DFT results

## F on O's site in amorphous In-Ga-Zn oxide (In:Ga:Zn = 1:2:1), at an O site originally bonded to Ga at 1.82 Å, Ga at 1.85 Å, Ga at 2.09 Å
HSE results
remark: a learned potential made the glass; not checked against measurements; one site in one model
Fermi level, counted upwards from the conduction band minimum, at which the ion takes two electrons and parts into a neutral O vacancy and a distant ion (charge +1): 0.29 eV